DFT results

| Formula | Symmetry | System | Functional | Remark | Result |
|---|---|---|---|---|---|
| reaction Ti(N(CH3)2)3(Cp)* → Ti(N(CH3)2)2(Cp)* + N(CH3)2* on Al-terminated Al3Ti(110) | - | - | harmonic transition-state theory on RPBE//rev-vdW-DF2 | - | log10 of the reverse rate constant in s⁻¹ at 300 °C, per site at unit coverages -3.8; log₁₀ of the surface reaction probability per collision from the gas phase at 300 °C -22.2 |
| aqueous cleavage of the Ga-O bond of [Ga(OH)3-OSi(OH)3]⁻ (a cluster model of a silicate of Ga) by HF with H3O⁺ | - | pathway with the new ligand coordinating to the metal first, 3 additional explicit waters, preformed etchant complex at 1 mol/L | PBE0-D3(BJ)/SMD//B3LYP-D4 | this method missed its lab check; includes the metal's uptake of water; the metal may hold too few waters; forms with a further bridge, which can be much lower, were left out | free energy of the product complex with respect to the isolated reactants at 25 °C -52.0 kJ/mol |
| wurtzite-structure GaN containing 25 at.% strontium and 25 at.% hafnium relative to total cations | - | relaxed lattice parameters and positions (zero stress), one Ga₂₄Sr₁₂Hf₁₂N₄₈ SQS, no configurational averaging | r2SCAN+rVV10 | not checked against measurements | unit-cell parameter a 3.490 Å; lattice constant c 5.396 Å |
| non-crystalline Si₃N₄ with 4.3 surface NH₂ and 4.3 surface NH per square nanometer | - | reaction N-H* + MoCl5 → N-MoCl4* + HCl at a full inhibitor layer of pinacolborane (bound by HBpin + H* → BC6H12O2* + H2; 1.7 per nm²), 1.16 nm² surface unit cell | r2SCAN+rVV10 | one patch of a glass that a learned potential made; the slab has a lower form | Bader atomic charge of the H atom taking part in the reaction, at the transition state 0.41 e; Bader atomic charge of the Mo atom taking part in the reaction, at the transition state 2.03 e; Bader atomic charge of the Cl atom taking part in the reaction, at the transition state -0.53 e |
| 4H-silicon carbide | P6₃mc | interstitial W atom, 4H polytype, charge +3, spin 1/2, about Cs symmetry, nucleus: Si with 3 C at 1.75 to 1.91 Å and 1 W at 2.25 Å, 2.25 Å from the atom with the most spin | DFT-HSE06 | - | spin density integrated over the atom's Voronoi cell -0.005 electrons; site-projected net spin of s character (PAW sphere) -0.001 electrons; net p-electron spin within the atom's projector augmented-wave sphere -0.005 electrons |
| vitreous MgSiO₃ | - | reaction Si-O + H2O → Si-OH + H-O of one molecule with one Si-O bond, for one 1.6 Å Si–O bond chosen for a low-energy transition state, attacked Si bonded to 4 O, leaving O bonded to 1 Si and 3 Mg at 116°, 118° and 139° to that bond | r2SCAN+rVV10 | this method missed its lab check on reaction energies; a learned potential made the glass; other bonds change too; the search is unsure in glasses with a metal; the attacked bond doesn't fully break; counted from a lower form of the glass | overall reaction energy from the free gas molecule and guest-free glass to the product (negative if downhill) -0.22 eV |
| Cl at the Σ7 twist grain boundary on the (111) plane of fcc Cu | - | site of lowest segregation energy, one solute atom per 1.16 nm² | DFT-r2SCAN | - | minimum Cl-Cu distance from the solute 2.35 Å; Bader charge of the Cl solute -0.60 e; Cl solute Voronoi volume 13.1 Å3 |
| perovskite SrZrO3 | - | (001) film at -2% biaxial strain, space group P21/m, pseudocubic axes a ≤ b, single domain at 0 K and fixed strain | DFT (LDA) | not checked against measurements | average total (electronic + ionic) dielectric constant 31.5; out-of-plane static dielectric constant 39.3; static k-value in the a direction 25.1; static κ along the b axis 30.2; c-axis static dielectric constant 39.3 |
| splitting of the silicon–chlorine bond of SiH₂(SiH₃)–Cl (a cluster mimicking silicon etched with a halogen) by solvent water with assistance from HF | - | 3 added explicit waters, c(etchant) = 1 mol/L, along the associative path | LC-ωPBE-D3(BJ)/SMD//B3LYP-D4 | this method missed its lab check; no saddle was found, so a constrained structure stands in for it | G_rel of the 1st TS (forming Si–O bond, 25 °C, zero at separated reactants) 35.3 kJ/mol |
| bare alpha-Al₂O₃ (0001) | - | surface O atom (bonded to 3 Al, and to Ti of the adsorbate; 0.1 Å below the adsorbate-free surface's top heavy atom; O-Al 1.79 to 1.98 Å, O-adsorbate Ti 2.19 Å) beside intact adsorbed TiCl4, surface concentration Γ = 0.73 nm⁻² | HSE06 ΔSCF on r2SCAN+rVV10 geometries | its lab check passed, but had no case like this; partly dissociated, with a bond stretched by over 18% | BE(O 1s) relative to E_vac of the surface prior to adsorption (single-line experimental calibration) 536.02 eV; O 1s core-level shift with respect to the substrate line 0.79 eV |
| the gas-phase dissociation Nb(O)H3 → NbH3 + O | - | - | B2GP-PLYP-D3(BJ)//ωB97X-D3(BJ) | not checked against measurements; a structure keeps a stray imaginary mode | bond dissociation energy at 0 K 8.20 eV |
| interstitial O at the Σ3 (112)[1-10] STGB in CsCl-structured NiAl | - | boundary loaded with 1.24 solute atoms per nm² | DFT-r2SCAN | not checked against measurements | lowest segregation energy relative to the same kind of site in bulk NiAl (negative if bound) -1.07 eV |
| reaction Ru(Me-amd)2(CO)* → Ru(Me-amd)(CO)* + Me-amd* on Ru/Si-terminated CsCl-type RuSi(110) | - | Me-amd: N,N'-dimethylacetamidinate | optB88-vdW//rev-vdW-DF2 | this method puts whole depositions too far uphill | reaction energy at infinite separation of the adsorbed species -0.16 eV |
| the reaction Ta(N(CH3)2)4* → Ta(N(CH3)2)3* + N(CH3)2* on Si-terminated TaSi2(10-12) | - | - | harmonic transition-state theory on rev-vdW-DF2 | this method missed its lab check on barriers | base-10 logarithm of the forward reaction rate constant in s⁻¹ at 200 °C 7.3; base-10 logarithm of the forward reaction rate constant in s⁻¹ at 300 °C 8.3; base-10 logarithm of the forward reaction rate constant in s⁻¹ at 400 °C 9.0; log10 of the reverse rate constant in s⁻¹ at 300 °C, per site at unit coverages -8.0 |
| gas-phase reaction CuCp(PH3) → CuCp + PH3 | - | - | a collision-limit estimate on PBE0-D3(BJ) | not checked against measurements | log10(k∞,max/s⁻¹) at 200 °C -1.9; log10(k∞,max/s⁻¹) at 300 °C 1.5; log10(k∞,max/s⁻¹) at 400 °C 4.0 |
| C-substituted InAs (F-43m, 3.7% C occupancy on the As site, 6.6×10²⁰ cm⁻³) | - | ordered neutral dopants, r2SCAN+rVV10 lattice parameters of the pristine host, spin-orbit coupling neglected | HSE06 on r2SCAN geometries | this method missed its lab check | calculated dopant-induced band-gap change ΔE_g between host-derived band edges -0.135 eV |